DFT results

| formula | case | method | remark | result |
|---|---|---|---|---|
| SnCl4/Ru(0001), clean surface | coverage 0.99 per nm², reacted: split into Sn (on Ru) and 4 × Cl (on Ru), 4 Sn-Cl bonds opened | r²SCAN+rVV10 | - | nonlocal dispersion term of the adsorption energy -0.99 eV |
| BCl3/Si0.5Ge0.5(100) with OH bonded to the dimer Si and H bonded to the dimer Ge, alternating from side to side along the row | coverage 0.82 per nm², intact | rev-vdW-DF2//r²SCAN+rVV10 | not checked against measurements; one random arrangement of the alloy | adsorption energy (negative if bound) -0.79 eV |
| reaction CF3CH=CHF(g) + e⁻ → CF3CHCF⁻(g) + H(g) | parent molecule: (E)-1,3,3,3-tetrafluoropropene | B2GP-PLYP-D3(BJ)//ωB97X-D3(BJ) | not checked against measurements | thermochemical threshold energy at 0 K 2.47 eV |
| 4H-carborundum | defect pair of substitutional N on the C site and a Si vacancy (NC–VSi), 4H polytype, charge -1, spin 1, on the hexagonal site of C and the quasi-cubic site of Si, about Cs symmetry, nucleus: Si with 4 C at 1.84 to 1.90 Å, 1.84 Å from the atom with the most spin, mean of 2 alike | HSE06 | the isotropic part lacks core polarization | isotropic ²⁹Si hyperfine coupling a 11.3 MHz; axial ²⁹Si hyperfine coupling b (A∥ = a + 2b) -0.69 MHz |
| non-crystalline Ta2O5 with 4.7 surface OH groups per square nanometer | ethanol adsorbed, 1.27 nm² cell | r²SCAN+rVV10 | not checked against measurements; one patch of a glass that a learned potential made; the slab has a lower form | molecular adsorption energy (negative if bound) -1.20 eV |
| amorphous SiO2 with 4.1 OH per nm² | reaction [C4H9O3P]H* + MoF6 → [C4H9O3P]MoF5* + HF at a full inhibitor layer of butylphosphonic acid (bound by BuPO3H2 + OH* → PC4H10O3* + H2O; 3.4 per nm²), 1.45 nm² cell | r²SCAN+rVV10 | not checked against measurements; one patch of a glass that a learned potential made; the slab has a lower form | reaction energy (from the separated reactants to the separated products) 0.43 eV |
| [Zr(OH)4(H2O)2](aq) + H4SiO4(aq) = [Zr(H3SiO4)(OH)3(H2O)2](aq) + H2O | ligand, in any protonation state: silicate | r²SCAN-D4/SMD//B3LYP-D4 with 12 explicit outer waters | not checked against measurements, and ωB97M-V/SMD's mean absolute error on binding constants is 1.8 log units | log10 of the equilibrium constant at 25 °C 3.8 |
| amorphous InGaZnO4 | O atom (bonded to 1 In, 1 Ga and 1 Zn; 3.62 Å from the defect) at an O vacancy (charge +2; the missing O was bonded to 2 In and 1 Ga; nearest metals In at 2.3 Å, Ga at 2.9 Å, In at 3.0 Å, Ga at 3.7 Å and Ga at 3.8 Å) | LAK on r²SCAN geometries | such values missed their lab check; a learned potential made the glass | quadrupole coupling C_Q of ¹⁷O 5.35 MHz |
| free-standing (-111) slab of monoclinic (P21/c) Hf0.5Zr0.5O2 with 6 cation layers | Hf and Zr in alternate planes, bare, doped with 1 La for Hf and 1 interstitial H per 44 Å² cell, dopants in the second cation layer | one-shot HSE06 on r²SCAN+rVV10 orbitals and geometries | not checked against measurements; the k-mesh can miss a band edge | ionisation energy (face near the dopants) 7.83 eV; ionisation energy (far face) 7.26 eV; electron affinity (face near the dopants) 3.00 eV; electron affinity (far face) 2.43 eV; theoretical band gap (counting any surface states) 4.83 eV |
| copper (Cu) | - | PBEsol | not checked against measurements | ballistic conductance per area (across the (001) plane) 1.12 ×10¹⁵ S/m²; ballistic conductance per area (across the (110) plane) 1.18 ×10¹⁵ S/m²; ballistic conductance per area (across the (111) plane) 1.12 ×10¹⁵ S/m²; ballistic conductance per area (mean over all planes) 1.15 ×10¹⁵ S/m² |
| Ti(HBr)(NH2)Br/TiN(100) with mixed N/Ti termination | - | optB88-vdW//rev-vdW-DF2 | the same calculation in rev-vdW-DF2 missed its lab check; some starts fell apart, so it may be short-lived | formation energy (against Ti(s), HBr(g), NH3(g) and H2(g)) -3.63 eV |
| gas-phase dissociative ionization e⁻ + TiCl(OEt) → TiCl⁺ + OEt + 2 e⁻ | - | r²SCAN-D4//ωB97X-D3(BJ) | not checked against measurements; a structure keeps a stray imaginary mode | thermochemical threshold energy at 0 K 11.84 eV |